According to r2SCAN+rVV10, CsBI4 [F-43m, no. 216] has a theoretical band gap of 2.4 eV.
According to r2SCAN, Ca6ZrO8 [Fm-3m, no. 225] has a theoretical band gap of 4.6 eV.
According to r2SCAN, Y2NiSi [Amm2, no. 38] has a theoretical band gap of 0.0 eV.
At the r2SCAN+rVV10 level, NaGaO2 [R-3m] shows a theoretical band gap of 4.1 eV.
At the G0W0 with spin-orbit coupling level, Be3WN4 [P-43m, no. 215] shows a theoretical band gap of 4.5 eV.
At the HSE06 level, In2SiF6 [Fm-3m, no. 225] shows a theoretical band gap of 4.6 eV.
According to HSE06, CuAlSiSe4 [I-4, no. 82] has a theoretical band gap of 3.1 eV.
In the lab, Sc2O3 (cubic, Ia-3) shows a band gap of 6.0 eV. At the HSE06 level, scandia [Pbcn, no. 60] shows a theoretical band gap of 5.4 eV.
At the HSE06 level, IrTaO4 [C2/c, no. 15] shows a theoretical band gap of 2.3 eV.
According to r2SCAN, Re6GaAs13 [R3m, no. 160] has a theoretical band gap of 1.0 eV.
At the r2SCAN+rVV10 level, SnTa2SeS4 [P2_1/c, no. 14] shows a theoretical band gap of 0.0 eV.
At the HSE06 level, NaLiAl2O4 [P2/m] shows a theoretical band gap of 7.5 eV.
At the B3LYP level, ZnBeGe2N4 [I-4, no. 82] shows a theoretical band gap of 4.1 eV.
At the HSE06 level, Rb3Cr7O12 [C2/m] shows a theoretical band gap of 4.0 eV.
At the HSE06 level, Zn2SnSiAs4 [I-4, no. 82] shows a theoretical band gap of 1.4 eV.
At the r2SCAN level, Zn23SiS24 [Cm, no. 8] shows a theoretical band gap of 1.3 eV.
When Bi2Se3 (tetradymite type, R-3m) is measured, the band gap is 0.28 eV. At the r2SCAN+rVV10 level, guanajuatite (bismuth(III) selenide) shows a theoretical band gap of 1.1 eV.
At the HSE06 level, Cu2FeSiS4 [Pmn2_1, no. 31] shows a theoretical band gap of 2.5 eV.
According to r2SCAN, Li4MoO5 [P-1, no. 2] has a theoretical band gap of 3.1 eV.
According to HSE06, LaFe8Sc15S32 [R-3m, no. 166] has a theoretical band gap of 1.9 eV.
According to HSE06, KNaTl2Te4 [P4/mcc, no. 124] has a theoretical band gap of 0.3 eV.
Measurements on InN (wurtzite, P63mc) find a band gap of 0.69 eV (0 K). According to HSE06, indium nitride [P4_2/mnm, no. 136] has a theoretical band gap of 0.8 eV.
At the r2SCAN level, Mo6Se7 [R3, no. 146] shows a theoretical band gap of 0.0 eV.
According to HSE06, Cs10Ag5MnTa4Te20 [Fddd, no. 70] has a theoretical band gap of 0.7 eV.